| Crystal | System | Functional | Remark | ¹⁷O quadrupole coupling constant (C_Q) [MHz] |
|---|---|---|---|---|
| amorphous InGaZnO4 | O atom (bonded to 1 In and 2 Ga; 2.88 Å from the defect) at an O vacancy holding two H (charge 0; as two H on metals; the missing O was bonded to 3 In and 1 Ga; nearest metals Ga at 1.7 Å, In at 2.1 Å, In at 2.3 Å, In at 2.6 Å and Zn at 3.4 Å) | LAK on r²SCAN geometries | such values missed their lab check; a learned potential made the glass | 4.22 |